α-cristobalite SiO2 [P41212] / GGA-PBEsol / energy per atom referenced to the P6222 structure: -6.96 meV/atom